DFT results

Mg<sub>4</sub>La<sub>2</sub>PdPt (Amm2)
functional: HSE06 hybrid DFT
formation energy: -0.7 eV/atom

GeSi11 (P31m), neutral Li interstitial, 36-atom cell, Si-rich
functional: DFT (PBEsol)
formation energy: 0.0 eV

CoNi<sub>2</sub>Au<sub>3</sub>Sn<sub>6</sub> (C2/m)
functional: SevenNet-0 (machine-learned potential)
formation energy: -0.2 eV/atom

Zr2Cu2SiGeAs2 (P-4m2)
functional: DFT (PBEsol)
energy of mixing from ZrCuGeAs and ZrCuSiAs in the P4/nmm structure: 3.049 meV/atom

CaRh2GaSi (I4mm), In substituting for Ga, 1 in 5
functional: r2SCAN meta-GGA
substitution energy: 0.9 eV

(100)-oriented LaZnAl surface (Imm2), film thickness 9.2 Å
functional: HSEsol+SOC
density of states within about 0.2 eV of the Fermi level: 0.533 states/eV per atom

Ir<sub>4</sub>CoRu<sub>4</sub> (Imm2)
functional: HSE06 hybrid DFT
computed band gap: 0.0 eV

ordered HfSSe<sub>0.75</sub>Te<sub>0.25</sub> (P3m1)
functional: r²SCAN+D3(BJ)
density of states within about 0.4 eV of the Fermi level: 0.185 states/eV per atom

Ba<sub>3</sub>Al<sub>2</sub>SnO<sub>9</sub> (P-3m1)
functional: MACE-MPA-0 (machine-learned potential)
volume: 13 Å³/atom

(100)-oriented Ta<sub>5</sub>Au surface (Cmmm), film thickness 6.9 Å
functional: r²SCAN+SOC
density of states within about 0.2 eV of the Fermi level: 1.016 states/eV per atom

(11-20)-oriented TiVC<sub>2</sub> surface (P6<sub>3</sub>/mmc), film thickness 6.0 Å
functional: r2SCAN meta-GGA
mean distance to the nearest neighbour: 1.888 Å
distance between the film's outermost nuclei: 4.619 Å
shortest distance between two atoms: 1.545 Å

YHBrI (R3m), neutral Y interstitial, 28-atom cell
functional: HSE06+D3(BJ)
computed widest gap near the Fermi level: 2.628 eV
computed gap between filled and empty levels: 0.680 eV
net spin moment of the cell: 3 μB
largest spin moment on one atom: 0.760 μB

Ge7Si3C4 (Cm), neutral C vacancy (site 3 of 4), 42-atom cell
functional: r2SCAN meta-GGA
mean outward shift of the defect site's first shell of neighbours: -0.238 Å
largest shift of a host atom: 1.185 Å

SrAl, thin (10-10)-oriented layer, approx. thickness 12 Å, Zn instead of the outermost Al
functional: r2SCAN meta-GGA
computed band gap: 0.0 eV

Ta<sub>2</sub>Se<sub>3</sub> (P2<sub>1</sub>/m)
functional: r²SCAN+SOC
remark: doubtful: it includes the strain energy of another functional's geometry
formation energy: -0.8 eV/atom

Ba3SrMg8 (R3m), neutral Sr vacancy, 48-atom cell
functional: MS-PBEl
density of states within about 0.4 eV of the Fermi level: 0.859 states/eV per atom

LuPtSn (P-62m), (10-10) surface, 6.4 Å film
functional: r²SCAN+SOC
remark: doubtful: it includes the strain energy of another functional's geometry
surface energy: 1.4 J/m2

Sc<sub>2</sub>Ni<sub>9</sub>Ga (P4/mmm), substitutional Cu impurity at the Ni site (Cu<sub>Ni</sub>) (site 3 of 4), 1-in-36 replacement
functional: r2SCAN meta-GGA
spin polarisation near the Fermi level: -49.58 %

SrIn<sub>2</sub>Bi, thin (100)-oriented layer, ca. 10 Å thick, in the ordered crystal's own setting
functional: DFT (PBEsol)
remark: doubtful
density of states within about 0.2 eV of the Fermi level: 0.495 states/eV per atom

Cu2ZnSiS4 (Pmn21), Ca substituting for Cu, 1 in 8
functional: r2SCAN meta-GGA
substitution energy: -0.8 eV

Ge2SeTe (Pmc21), sheet, 1 layer
functional: DFT-LDA
electron affinity: 3.7 eV

(11-20)-oriented MgCuP surface (P6<sub>3</sub>mc), film thickness 11.8 Å
functional: DFT (PBEsol)
electron affinity: 3.1 eV

(001)-oriented BaNiGa<sub>2</sub> surface (Cmcm), film thickness 14.1 Å
functional: r²SCAN+rVV10
work function: 3.2 eV

(010)-oriented ordered Sc<sub>0.5</sub>Ga<sub>0.5</sub>N surface (Cm), film thickness 6.7 Å
functional: HISS
computed band gap: 3.2 eV